First-principles data

We ran r2SCAN on MgPt$_{2}$Ga (I4/mmm, tetragonal) and found that its a is 4.055 Å, its c lattice constant is 7.264 Å, its mass density is 13.46 g/cm³ and its average nearest-neighbor distance ⟨d$_{NN}$⟩ is 2.722 Å.
When K$_{2}$VCl$_{3}$F (Immm, orthorhombic) is calculated with HSE06 (remark: not the ground state), the a is 4.159 Å, the length of lattice vector b is 5.002 Å, the c lattice constant is 16.10 Å, the mass density is 2.523 g/cm³ and the average nearest-neighbor distance ⟨d$_{NN}$⟩ is 2.570 Å.